First-principles data

We ran PBEsol on rhombohedral As2 Ga7 P2 Sb3 in R3m and found that its lowest zone-centre optic mode frequency (negative when imaginary) is 29.87 cm⁻¹.